First-principles data

MgZn2S3 (space group Imm2), (010) surface, 17.4 Å film / sX-LDA / calculated E$_{g}$ (direct) 3.357 eV
Co5Pd (space group P-3m1), (10-10) surface, 4.4 Å film / HSE06 (remark: doubtful: the cells may be in different spin or electronic states, so their differences needn't come from the stated change) / workfunction 4.37 eV
MgRh$_{2}$Al (space group Fm$\bar{3}$m), neutral O in an interstitial position, 32-atom cell, chemical potentials of the pure elements / MACE-MPA-0 (machine-learned potential) / formation enthalpy 0.51 eV
NiCuGa$_{4}$ (space group Fmmm) / LDA / average DOS within approximately ±0.4 eV of the Fermi level 0.426 states/eV per atom
Sc2TiRh3 (space group P4/mmm) / PBEsol / softest optical mode frequency at q = 0 (negative if unstable) 89.19 1/cm
Zr$_{6}$MnSn$_{2}$ (space group P$\bar{6}$2m) / HSE06 / average DOS within approximately ±0.4 eV of the Fermi level 0.756 states/eV per atom
PbSn$_{5}$S$_{6}$ (space group C2/m) / r²SCAN / volume per atom 24.8 Å³ per atom
NbMoCN (space group P$\bar{6}$m2) / PBEsol / average DOS within approximately ±0.4 eV of the Fermi level 0.343 states/eV per atom
HfGa$_{7}$ (space group Fm$\bar{3}$m), Sn on the Ga site (next to 12 Ga), 1 in every 28 substituted / PET-OMAD-S (machine-learned potential) / ΔE$_{sub}$ 0.48 eV
MgIrP (space group P2$_{1}$/c), (010) facet, 10.3-Å-thick slab / r²SCAN / mean distance to the closest neighbouring atom 2.416 Å / geometric slab thickness excluding atomic radii 8.994 Å / min. internuclear distance 2.245 Å
Zr$_{5}$AlPb$_{2}$ (space group I4/mcm), (101) facet, 4.9-Å-thick slab / HSEsol / workfunction 3.75 eV
NbRh (space group P2$_{1}$/m), (010) facet, 6.8-Å-thick slab / r²SCAN / average DOS within approximately ±0.2 eV of the Fermi level 1.205 states/eV per atom
CsKTe3 (space group Cmc21) / r²SCAN / volume per atom 42.8 Å³ per atom
thortveitite-type indium germanate, Cu on the Ge site, 1 in every 6 substituted / r²SCAN / ΔE$_{sub}$ 6.46 eV
Sc$_{4}$InSnC$_{2}$ (space group P$\bar{6}$m2), (11$\bar{2}$0) facet, 5.0-Å-thick slab / r²SCAN / workfunction 3.33 eV
AuSnSb$_{2}$ (space group I$\bar{4}$2d), (110) facet, 9.0-Å-thick slab / r2SCAN+D3(BJ) (remark: doubtful: the gap is so narrow that the bands may be crossed or inverted) / calculated E$_{g}$ (direct) 0.022 eV